First-principles data

NbVO5 (Pmn21) by HSE06+D3(BJ) (remark: doubtful: the cell and its end members may not have kept one structure) => energy of mixing from V2O5 and Nb2O5 in the Pmmn structure 26.37 meV/atom